DFT results

- Cs2SnH4F10 (P21/c): DFT-r2SCAN mean Bader basin volume (Cs) 35.2 Å³, mean Bader basin volume (Sn) 9.3 Å³, mean Bader basin volume (H) 1.0 Å³, mean Bader basin volume (F) 17.2 Å³
- La2Au4Zn3Al (P-4m2): DFT-r2SCAN mean Bader basin volume (La) 22.7 Å³, mean Bader basin volume (Au) 27.1 Å³, mean Bader basin volume (Zn) 14.5 Å³, mean Bader basin volume (Al) 9.8 Å³
- SrLaMgZn (F-43m): DFT-r2SCAN mean Bader basin volume (Sr) 22.0 Å³, mean Bader basin volume (La) 32.3 Å³, mean Bader basin volume (Mg) 31.7 Å³, mean Bader basin volume (Zn) 36.4 Å³
- V2ZnC (R3m): DFT-r2SCAN mean Bader basin volume (V) 10.0 Å³, mean Bader basin volume (Zn) 16.9 Å³, mean Bader basin volume (C) 10.4 Å³
- CuVS3 (Pnma): DFT-r2SCAN mean Bader basin volume (Cu) 12.2 Å³, mean Bader basin volume (V) 8.6 Å³, mean Bader basin volume (S) 23.1 Å³
- ScMoSi (Pnma): DFT-r2SCAN mean Bader basin volume (Sc) 11.0 Å³, mean Bader basin volume (Mo) 19.1 Å³, mean Bader basin volume (Si) 20.6 Å³
- Sc6RhGa5 (Cmmm): DFT-r2SCAN mean Bader basin volume (Sc) 11.7 Å³, mean Bader basin volume (Rh) 26.8 Å³, mean Bader basin volume (Ga) 24.5 Å³
- BaMgIn (C2/m): DFT-r2SCAN mean Bader basin volume (Ba) 32.3 Å³, mean Bader basin volume (Mg) 20.6 Å³, mean Bader basin volume (In) 48.7 Å³
- Zr3NiCuAuAl3 (P-6): DFT-r2SCAN mean Bader basin volume (Zr) 14.7 Å³, mean Bader basin volume (Ni) 24.5 Å³, mean Bader basin volume (Cu) 21.9 Å³, mean Bader basin volume (Au) 29.8 Å³, mean Bader basin volume (Al) 10.8 Å³
- C6H8O3 (P21/c): r²SCAN+rVV10 mean Bader basin volume (C) 7.4 Å³, mean Bader basin volume (H) 5.3 Å³, mean Bader basin volume (O) 17.3 Å³
- CsAgZn2Cl6 (C2/c): r²SCAN+rVV10 mean Bader basin volume (Cs) 36.8 Å³, mean Bader basin volume (Ag) 20.5 Å³, mean Bader basin volume (Zn) 12.5 Å³, mean Bader basin volume (Cl) 31.2 Å³
- Am4NiCu3 (Pm): DFT-r2SCAN mean Bader basin volume (Am) 25.1 Å³, mean Bader basin volume (Ni) 19.8 Å³, mean Bader basin volume (Cu) 19.8 Å³
- NiPtHfO6 (P42nm): r²SCAN+U mean Bader basin volume (Ni) 8.5 Å³, mean Bader basin volume (Pt) 11.3 Å³, mean Bader basin volume (Hf) 9.9 Å³, mean Bader basin volume (O) 11.9 Å³
- ordered Rb0.5Li0.5MnI4 (P-3): r²SCAN+U+rVV10 mean Bader basin volume (Rb) 32.7 Å³, mean Bader basin volume (Li) 4.0 Å³, mean Bader basin volume (Mn) 15.6 Å³, mean Bader basin volume (I) 48.0 Å³
- Li4MgRh3O8 (R-3m): DFT-r2SCAN mean Bader basin volume (Li) 3.0 Å³, mean Bader basin volume (Mg) 4.4 Å³, mean Bader basin volume (Rh) 11.3 Å³, mean Bader basin volume (O) 12.2 Å³
- Sc5ZrAl4 (P4/mmm): DFT-r2SCAN mean Bader basin volume (Sc) 13.0 Å³, mean Bader basin volume (Zr) 30.6 Å³, mean Bader basin volume (Al) 26.4 Å³
- Sr4Mg3 (I4/mmm): DFT-r2SCAN mean Bader basin volume (Sr) 32.6 Å³, mean Bader basin volume (Mg) 50.4 Å³
- SrMoNiP2 (I-4m2): DFT-r2SCAN mean Bader basin volume (Sr) 19.0 Å³, mean Bader basin volume (Mo) 15.7 Å³, mean Bader basin volume (Ni) 13.0 Å³, mean Bader basin volume (P) 22.6 Å³
- Sc4N2Te3 (Pnma): DFT-r2SCAN mean Bader basin volume (Sc) 11.3 Å³, mean Bader basin volume (N) 17.1 Å³, mean Bader basin volume (Te) 41.6 Å³
- La4InGe3 (Pmm2): DFT-r2SCAN mean Bader basin volume (La) 26.5 Å³, mean Bader basin volume (In) 31.9 Å³, mean Bader basin volume (Ge) 30.1 Å³
- PuPdIn (P63/mmc): DFT-r2SCAN mean Bader basin volume (Pu) 21.0 Å³, mean Bader basin volume (Pd) 21.9 Å³, mean Bader basin volume (In) 20.4 Å³
- Sc2MgC (R-3m): DFT-r2SCAN mean Bader basin volume (Sc) 12.9 Å³, mean Bader basin volume (Mg) 32.8 Å³, mean Bader basin volume (C) 18.5 Å³
- Ba2As3O6Br (P21/m): DFT-r2SCAN mean Bader basin volume (Ba) 25.9 Å³, mean Bader basin volume (As) 19.4 Å³, mean Bader basin volume (O) 15.7 Å³, mean Bader basin volume (Br) 40.5 Å³
- Li2NpPuS4 (P2/m): DFT-r2SCAN mean Bader basin volume (Li) 4.1 Å³, mean Bader basin volume (Np) 20.4 Å³, mean Bader basin volume (Pu) 20.2 Å³, mean Bader basin volume (S) 31.0 Å³